Simulation summary

At the r²SCAN molecular dynamics level, the recoil ejection of Ru from the surface of Ru(0001), with a full layer of H in fcc hollows (Ru given 8.639 eV along the outward surface normal, 9 Ru-Ru and 3 Ru-H bonds to the rest of the surface, Δz = 1.04 Å below the highest atom, 1.01 nm² cell, 0 K, single run) shows a kinetic energy of the ruthenium atom's motion normal to the surface at 139.39 fs into the trajectory of 0.76 eV and a kinetic energy of the ruthenium atom's motion normal to the surface at 185.59 fs into the trajectory of 0.52 eV.